Within DFT-r2SCAN, La2NiRh3 (space group R-3m) is found to have a mean atomic volume of 18.0 Å³/atom. Within r2SCAN+U, cubic Cl6FeK2Li (space group Fm-3m, no. 225) is found to have a mean atomic volume of 23.9 Å³/atom.